Computed values

When the LaAg4Al2(100) surface [I4/mmm] (10.4 Å thick) is calculated with MACE-MPA-0 (machine-learned potential), the surface energy γ is 0.89 J/m2.